First-principles data

Task: estimate the DFT-r2SCAN result for polar orthorhombic (Pca21) HfO2 with Sr on 3.12% of the cation sites and compensating vacancies on 1.56% of the O sites ((111) film at +2% biaxial strain, one quasi-random Hf31SrO63 cell, single domain, axis 1 the long one and 3 along the polarization as counted from fluorite) (remark: not checked against measurements).
Answer: effective piezoelectric coefficient d33,f of a clamped film along the film normal -1.79 pm/V

Q: What does r²SCAN+rVV10 give for wurtzite Al0.75Sc0.25N with La on 8.33% of the cation sites ((0001) film at +1% biaxial strain, one quasi-random Al32Sc12La4N48 cell, single domain) (remark: this method missed its lab check)?
A: The effective piezoelectric coefficient d33,f of a clamped film along the film normal is 11.36 pm/V.

Q: What does DFT-r2SCAN give for polar orthorhombic (Pca21) Hf0.5Zr0.5O2 with Sr on 6.25% of the cation sites and compensating vacancies on 3.12% of the O sites ((111) film at -2% biaxial strain, one quasi-random Hf15Zr15Sr2O62 cell, single domain, axis 1 the long one and 3 along the polarization as counted from fluorite) (remark: not checked against measurements)?
A: The effective piezoelectric coefficient d33,f of a clamped film along the film normal is -5.87 pm/V.

Task: estimate the DFT (LDA) result for polar orthorhombic (Pca21) HfO2 with Gd on 12.5% of the cation sites and compensating vacancies on 3.12% of the O sites ((111) film at +2% biaxial strain, one quasi-random Hf28Gd4O62 cell, single domain, axis 1 the long one and 3 along the polarization as counted from fluorite) (remark: not checked against measurements; the polar phase is strongly distorted; functionals disagree widely).
Answer: effective piezoelectric coefficient d33,f of a clamped film along the film normal 5.26 pm/V

Task: estimate the DFT-PBEsol result for polar orthorhombic (Pca21) Hf0.5Zr0.5O2 with Ge on 6.25% of the cation sites ((001) film at -1% biaxial strain, one quasi-random Hf15Zr15Ge2O64 cell, single domain, axis 1 the long one and 3 along the polarization as counted from fluorite) (remark: not checked against measurements).
Answer: effective piezoelectric coefficient d33,f of a clamped film along the film normal -3.49 pm/V

Q: What does DFT (LDA) give for wurtzite AlN with O on 6.25% of the anion sites and compensating vacancies on 2.08% of the cation sites ((0001) film at 0% biaxial strain, Al47N45O3 cell, single domain) (remark: the same calculation in r2SCAN+rVV10 missed its lab check)?
A: The effective piezoelectric coefficient d33,f of a clamped film along the film normal is 4.59 pm/V.

Task: estimate the DFT (LDA) result for polar orthorhombic (Pca21) HfO2 with Mg on 3.12% of the cation sites and compensating vacancies on 1.56% of the O sites ((001) film at -3% biaxial strain, one quasi-random Hf31MgO63 cell, single domain, axis 1 the long one and 3 along the polarization as counted from fluorite) (remark: not checked against measurements).
Answer: effective piezoelectric coefficient d33,f of a clamped film along the film normal -0.94 pm/V

Task: estimate the DFT-PBEsol result for polar orthorhombic (Pca21) HfO2 with Ca on 3.12% of the cation sites and compensating vacancies on 1.56% of the O sites ((001) film at 0% biaxial strain, one quasi-random Hf31CaO63 cell, single domain, axis 1 the long one and 3 along the polarization as counted from fluorite) (remark: not checked against measurements).
Answer: effective piezoelectric coefficient d33,f of a clamped film along the film normal -3.21 pm/V

Task: estimate the DFT-r2SCAN result for Sc-doped wurtzite GaN with Sc on 41.7% of cation sites ((0001) film at 0% biaxial strain, one quasi-random Ga28Sc20N48 cell, single domain) (remark: the same calculation in r2SCAN+rVV10 missed its lab check).
Answer: effective piezoelectric coefficient d33,f of a clamped film along the film normal 9.08 pm/V

Q: What does DFT (LDA) give for wurtzite-type AlN with calcium substituted on 16.7% and hafnium on 16.7% of the cation sites ((0001) film at -3% biaxial strain, one quasi-random Al32Ca8Hf8N48 cell, single domain) (remark: the same calculation in r2SCAN+rVV10 missed its lab check)?
A: The effective piezoelectric coefficient d33,f of a clamped film along the film normal is 4.21 pm/V.

Q: What does DFT (LDA) give for wurtzite-type AlN with magnesium substituted on 8.33% and titanium on 8.33% of the cation sites ((0001) film at +3% biaxial strain, one quasi-random Al40Mg4Ti4N48 cell, single domain) (remark: the same calculation in r2SCAN+rVV10 missed its lab check)?
A: The effective piezoelectric coefficient d33,f of a clamped film along the film normal is 15.37 pm/V.

Task: estimate the DFT (LDA) result for polar orthorhombic (Pca21) Hf0.5Zr0.5O2 with La on 12.5% of the cation sites and compensating vacancies on 3.12% of the O sites ((111) film at +2% biaxial strain, one quasi-random Hf14Zr14La4O62 cell, single domain, axis 1 the long one and 3 along the polarization as counted from fluorite) (remark: not checked against measurements; the polar phase is strongly distorted).
Answer: effective piezoelectric coefficient d33,f of a clamped film along the film normal 1.10 pm/V

Q: What does DFT-PBEsol give for Y-doped wurtzite Al0.67Sc0.33N with Y on 8.33% of cation sites ((0001) film at +2% biaxial strain, one quasi-random Al28Sc16Y4N48 cell, single domain) (remark: the same calculation in r2SCAN+rVV10 missed its lab check)?
A: The effective piezoelectric coefficient d33,f of a clamped film along the film normal is 28.09 pm/V.

Q: What does DFT-PBEsol give for polar orthorhombic (Pca21) HfO2 with Y on 6.25% of the cation sites and compensating vacancies on 1.56% of the O sites ((111) film at +1% biaxial strain, one quasi-random Hf30Y2O63 cell, single domain, axis 1 the long one and 3 along the polarization as counted from fluorite) (remark: not checked against measurements)?
A: The effective piezoelectric coefficient d33,f of a clamped film along the film normal is -0.94 pm/V.

Q: What does DFT-PBEsol give for polar orthorhombic (Pca21) Hf0.5Zr0.5O2 with La on 6.25% of the cation sites and Ta on 6.25% of the cation sites ((001) film at 0% biaxial strain, one quasi-random Hf14Zr14La2Ta2O64 cell, single domain, axis 1 the long one and 3 along the polarization as counted from fluorite) (remark: not checked against measurements)?
A: The effective piezoelectric coefficient d33,f of a clamped film along the film normal is -4.52 pm/V.

Task: estimate the DFT-r2SCAN result for polar orthorhombic (Pca21) ZrO2 with Y on 6.25% of the cation sites and compensating vacancies on 1.56% of the O sites ((111) film at -2% biaxial strain, one quasi-random Zr30Y2O63 cell, single domain, axis 1 the long one and 3 along the polarization as counted from fluorite) (remark: not checked against measurements).
Answer: effective piezoelectric coefficient d33,f of a clamped film along the film normal -4.00 pm/V